Calculated properties

r²SCAN+rVV10 run on α-cristobalite SiO2(101) surface with 4.9 single silanol groups per nm², band of the torsion of OH bonded to Si (mixed with the bend of OH bonded to Hf; one mode per cell) at the reacting site after the step O-Hf(C5H5)(NMe2)(OH)* + H2O → O-Hf(C5H5)(OH)2* + HNMe2 (earlier: HfCp(NMe2)3 binds at O-H and loses NMe2 as HNMe2, then H2O replaces the grafted group's NMe2 with OH, releasing HNMe2), cell covering 1.6 square nanometres (remark: such values missed their lab check in r2SCAN+rVV10; the product may have lower forms) finished: harmonic wavenumber = 755 cm-1, harmonic wavenumber with D in place of H = 533 cm-1
r²SCAN on HSE06 geometries run on monoclinic ZrO2, N–N defect pair (NO–NO), charge -1, spin 1/2, on the O site with 4 Zr at a mean 2.21 Å and the O site with 4 Zr at a mean 2.21 Å, about Ci symmetry, nucleus: O with 3 Zr at 2.05 to 2.17 Å, 3.01 Å from the atom with the most spin, mean of 2 alike (remark: this charge is never the stable one; in a test radical the isotropic part was over 25% off the all-electron value) finished: isotropic ¹⁷O hyperfine coupling a = -2.55 MHz, axial ¹⁷O hyperfine coupling b (A∥ = a + 2b) = -2.11 MHz
rev-vdW-DF2 run on SiH3N(CH3)2 adsorbed on Si-terminated MnP-type RhSi(011) (axes b < a < c) precovered with 3.8 PF3 per nm², 1.58 nm² cell (remark: the layer rearranges into a higher form than its reference, and a lower one may exist; an adsorbed state may be short-lived; it may split as it lands) finished: longest Si-H bond length within the adsorbate = 1.78 Å
r²SCAN run on threefold-coordinated Si atom bonded to two Si and one O, close to the HfO2/Si(001) interface, 0.6 Å into the Si from interface 2, the lower (001) face of Si against HfO2, total charge 0, reaction: among the atoms of Si-F + H2O, a step that breaks Si-F, Hf-O, O-Hf, Hf-O and O-H and forms Si-O, O-Hf, O-H, Hf-F and Hf-O (remark: one path at one site in one model; an end point may not be fully relaxed; the products have a lower arrangement; not checked against measurements) finished: reaction energy (final less initial state) = 1.39 eV
DD-PBE0 on HSE06 geometries run on cassiterite (SnO2), Ga–H defect pair (Ga_{Sn}–H_{i}), charge +1, spin 1/2, about C1 symmetry, nucleus: Sn with 6 O at 2.00 to 2.18 Å, 2.18 Å from the atom with the most spin finished: net spin on the atom (in its Voronoi cell) = -0.006 electrons
LAK on r²SCAN geometries run on amorphous In-Ga-Zn oxide (In:Ga:Zn = 2:1:2), O atom (bonded to 2 In and 1 Ga at 1.91 to 2.15 Å), defect-free, quenched sample 6 (remark: such values missed their lab check; a learned potential made the glass; the sign means little, as η is near 1) finished: quadrupole coupling C_Q of ¹⁷O = -2.64 MHz
r²SCAN+rVV10 run on (100)-(2×1) Si0.5Ge0.5 with one F on each dimer atom, etch step (*Ge)2(*GeF)SiF + F(g) → (*Ge)(*GeF)SiF2 + *Ge• (F• breaking the Si-Ge back bond, from the Si side), Si site, starting bonds (Å): F 1.59, Ge 2.38, Ge 2.39, Ge 2.46, cell 1.22 nm² (remark: its electronic state is in doubt; one random arrangement of the alloy) finished: length of the new Si-F bond in the product = 1.58 Å
r²SCAN ΔSCF on r²SCAN+rVV10 geometries run on bare monoclinic HfO2(001), N atom (in C3H10NSi; bonded to H and Si, and to 2 Hf of the surface) of reacted SiMe3(NHSiMe3) (split into C3H10NSi (on Hf) and C3H9Si (on O)), coverage 0.95 per nm² (remark: not checked against measurements; the surface is metastable, as it has a lower form; other products may be lower) finished: core-level N 1s binding-energy shift (relative to N bonded to H and 2 Si in gaseous SiMe3(NHSiMe3)) = -0.38 eV, initial-state part of the N 1s shift (relative to N bonded to H and 2 Si in gaseous SiMe3(NHSiMe3)) = 1.22 eV, final-state (screening) part of the N 1s shift (relative to N bonded to H and 2 Si in gaseous SiMe3(NHSiMe3)) = -1.60 eV
r²SCAN run on bixbyite In2O3, N–H defect pair (N_{O}–H_{i}), N↑ − N↓ equivalent to 1 μB at q = +1 and 0 μB at q = 0, higher-lying local minimum at q = 0 (remark: one charge is never the lowest (negative U); the host also self-traps holes; such barriers missed their lab check, and real ones can be far lower) finished: Marcus capture barrier (hole capture at charge 0) = 0.00 eV
r²SCAN run on single H trapped at an O vacancy in amorphous In–Ge–O with an In:Ge cation ratio of 5:1, averaged across sites, EF at the CBM, relative to half the O2 and half the H2 energies (remark: a learned potential made the glass; not checked against measurements; some of its traps are shallow in r2SCAN, and may ionise in a larger cell) finished: formation energy (charge -1) = 4.85 eV
HSE06 on r²SCAN geometries run on AlP (F-43m) with S on 3.12% of the P sites (7.6×10²⁰ cm⁻³), periodic array of neutral dopants, at the undoped r2SCAN lattice, no spin-orbit coupling (remark: this method missed its lab check) finished: calculated change in the band gap (undoped host with as many electrons in jellium) = -0.039 eV, optical effective mass (undoped host with as many electrons in jellium) = 0.403 m_e, unscreened plasma energy (undoped host with as many electrons in jellium) = 1.61 eV
r²SCAN ΔSCF on r²SCAN+rVV10 geometries run on OH-terminated amorphous Ta2O5 (4.7 OH nm⁻²), surface O atom (bonded to H and 2 Ta, and to Zr of the adsorbate; donating an H bond to N; 1.7 Å below the adsorbate-free surface's top heavy atom) beside the adsorbed product of the step O-H* + Zr(NMe2)4 → O-Zr(NMe2)3* + HNMe2, θ = 0.79 nm⁻² (remark: its lab check passed, but had no case like this; one small patch, and a learned potential made the glass; the surface is metastable, as it has a lower form; the product may have lower forms) finished: core-level O 1s binding energy (from the vacuum level of the adsorbate-free surface, calibrated to one measured line) = 536.66 eV, core-level O 1s binding-energy shift (relative to the substrate's own line) = 1.43 eV, initial-state part of the O 1s shift (relative to the substrate's own line) = 0.63 eV, final-state (screening) part of the O 1s shift (relative to the substrate's own line) = 0.80 eV